DFT results

At the DSH level, Ga3Al2As5 (space group I-4m2) (on the lattice of Ga3Al2P5) shows a calculated smallest direct gap of 2.082 eV. Measurements on Al0.40Ga0.60As (alloy, F-43m) find a band gap of 1.92 eV (film, 296 K, band-edge photoluminescence peak energy, composition by AES). According to MVS, Ca2 I1 N1 (space group P6<sub>3</sub>/mmc, #194) (external pressure of 1.5 GPa) has a calculated smallest direct gap of 3.008 eV. According to r²SCAN, C (space group Fd-3m, #227) (-2.4% uniaxial strain parallel to [111]) has a calculated smallest direct gap of 5.667 eV. Experimentally, unstrained C (diamond, Fd-3m) has a smallest direct gap of 7.3 eV (298 K). At the WC+SOC level, Cs2AuH (space group R-3m) shows a calculated smallest direct gap of 1.856 eV. According to revPBE0, H6 Pd1 Sr1 (space group R-3m, #166) (-2.25% uniaxial strain parallel to [0001]) has a calculated smallest direct gap of 4.190 eV. At the HSE12 level, Ga2 S1 Te2 (space group Imm2, #44) (external pressure of 6 GPa) shows a calculated smallest direct gap of 2.385 eV. According to r2SCANh, Cd1 Te1 has a calculated smallest direct gap of 1.641 eV. Measurements on Cd1 Te1 (F-43m) find a band gap of 1.4 eV (p-type electrode). At the HSE06 level, Al1 B2 Ba1 Ga1 O7 (space group R3, #146) (-1.2% uniaxial strain parallel to [11-20]) shows a calculated smallest direct gap of 6.150 eV. At the r2SCANh level, ordered Cd<sub>0.5</sub>Hg<sub>0.5</sub>S (space group Pmc2<sub>1</sub>, #26) (lattice parameters set to MgHgS<sub>2</sub> values) shows a calculated smallest direct gap of 1.375 eV. According to PBEsol, Cd2 Mg1 Te3 (space group Cmc2<sub>1</sub>, #36) (lattice parameters set to MgHg<sub>2</sub>Te<sub>3</sub> values) has a calculated smallest direct gap of 1.233 eV. According to r²SCAN, W4S3Se5 (space group P3m1) has a calculated smallest direct gap of 0.772 eV. According to rVV10, ordered Sn<sub>0.5</sub>Ge<sub>0.5</sub>Se<sub>0.5</sub>Te<sub>0.5</sub> (space group P2<sub>1</sub>/m, #11) ([010] axis strained by +2%, remaining dimensions unchanged) has a calculated smallest direct gap of 0.502 eV. According to HSE06, InAl2P3 (space group I-4m2) (+2% uniaxial strain along [001]) has a calculated smallest direct gap of 2.576 eV. At the HSE06 level, Ga2 N4 Sc1 Y1 (space group C2/m, #12) shows a calculated smallest direct gap of 2.874 eV. According to DD-r2SCANH, Br1 Cl2 I1 (space group P-1, #2) (external pressure of 2 GPa) has a calculated smallest direct gap of 3.043 eV. At the HSE06 level, anatase (TiO<sub>2</sub>) (-0.75% uniaxial strain parallel to [100]) shows a calculated smallest direct gap of 4.004 eV. Experimentally, unstrained TiO2 (anatase, I41/amd) has a smallest direct gap of 3.5 eV. According to PBEsol, As2 Ca1 Sr1 Zn1 (space group Cmc2<sub>1</sub>, #36) (+1.6% isotropic strain within the (100) plane) has a calculated smallest direct gap of 0.615 eV. At the HSE06 level, InAl2BN4 (space group P-42m) (+3% biaxial strain in the (001) plane) shows a calculated smallest direct gap of 2.966 eV. According to HSE06, Cd1 F2 I2 Rb2 (space group I4/mmm, #139) (-0.5% isotropic strain within the (001) plane) has a calculated smallest direct gap of 3.696 eV. At the r2SCAN0 level, Cs3RbAu2P2 (space group Pm) shows a calculated smallest direct gap of 2.269 eV. According to HSE06, Ag2 As1 Ga1 O4 (space group P-3m1, #164) has a calculated smallest direct gap of 2.390 eV, a hole mass (harmonic mean over directions) of 2.305 m_e, a shear modulus (Hill average) of 35.98 GPa, a Young's modulus (Hill average) of 99.04 GPa, an elastic constant C11 of 185.4 GPa and an elastic constant C12 of 80.18 GPa. According to LDA, Ca1 Cs2 F2 H2 (space group I4/mmm, #139) (external pressure of 4 GPa) has a calculated smallest direct gap of 3.089 eV. At the HSE06 level, Ca2YAuO6 (space group Fm-3m) shows a calculated smallest direct gap of 3.772 eV. According to rVV10, Br2 O4 Sr1 (space group Ccce, #68) has a calculated smallest direct gap of 1.533 eV.